First-principles data

Calculations on a 2D sheet of SnSSe with HSE06@PBE (remark: doubtful) yield an electron affinity of 5.2 eV.

Calculations on a 2D sheet of antimony oxysulfide (Sb2OS2) (+2.4% in-plane uniaxial strain perpendicular to the shortest lattice vector) with DFT (r2SCAN) yield an electron affinity of 3.3 eV.

With hybrid DFT (HSE06), we obtain for a 2D sheet of Sn2GeS6 (fixed Sn2GeSe6 cell) an electron affinity of 5.4 eV.

Calculations on a 2D sheet of tungsten telluride (WTe2) (biaxial in-plane strain ε = +1%) with HSEsol yield an electron affinity of 3.6 eV.